First-principles data

We ran r2SCAN+rVV10 on a free-standing TiO2(110) thin film (rutile, P42/mnm, 2 cation layers) (before adsorption) (remark: not checked against measurements) and found that its σ_surf along the 2.95 Å cell vector (tension-positive convention) is 1.65 N/m, its in-plane surface stress normal to the 2.95 Å lattice vector (positive = tensile) is 1.72 N/m and its absolute off-diagonal component of the surface stress tensor, with one axis along the 2.95 Å cell edge is 0.00 N/m.